Simulation summary

- Ni2InSb (Fm-3m): MACE-MPA-0 (machine-learned potential) lowest optical phonon at the zone centre (negative if imaginary) -36.53 cm⁻¹
- ScAlN2 (C2/m), -3% uniaxial strain along [001], other dimensions held: PBEsol lowest optical phonon at the zone centre (negative if imaginary) 235.6 cm⁻¹, mean electronic relative permittivity 8.094
- In2GaP3 (No. 119), (110)-plane biaxial strain: -3%, cell clamped out of plane: PBEsol lowest optical phonon at the zone centre (negative if imaginary) 53.81 cm⁻¹
- PtCu5 (No. 12): EAM (force field) lowest optical phonon at the zone centre (negative if imaginary) 98.17 cm⁻¹
- Li2SnMoO6 (R-3), -4.5% biaxial strain in the (0001) plane, other dimensions held: PET-OMAD-S (machine-learned potential) lowest optical phonon at the zone centre (negative if imaginary) 169.2 cm⁻¹
- cubic titanium monocarbide, (001)-plane biaxial strain: +1.5%, cell clamped out of plane: GFN1-xTB (tight binding) lowest optical phonon at the zone centre (negative if imaginary) 333.6 cm⁻¹
- cubic rubidium fluosilicate (No. 225), under uniaxial strain of +1% in the [001] direction: r²SCAN lowest optical phonon at the zone centre (negative if imaginary) 80.10 cm⁻¹, mean electronic relative permittivity 1.883, long-wavelength refractive index (mean over directions) 1.372, birefringence (extraordinary less ordinary index) 0.001 [experimental value: unstrained Rb2SiF6 (Fm-3m): refractive index 1.3534 (at 589 nm)]
- PdGeAs (No. 216), constrained to the NiGeAs lattice: PBE lowest optical phonon at the zone centre (negative if imaginary) 182.4 cm⁻¹
- trigonal Te (P3121), +1% biaxial strain in the (0001) plane: r2SCAN+D4 lowest optical phonon at the zone centre (negative if imaginary) 85.95 cm⁻¹
- Sn2SSe (No. 31), external pressure of 1.5 GPa: rVV10 lowest optical phonon at the zone centre (negative if imaginary) 33.71 cm⁻¹
- Ge2Sb2STe4 (No. 8): PET-OMAD-S (machine-learned potential) lowest optical phonon at the zone centre (negative if imaginary) -141.1 cm⁻¹
- InAl4N5 (No. 166): SevenNet-l3i5 (machine-learned potential) lowest optical phonon at the zone centre (negative if imaginary) 101.3 cm⁻¹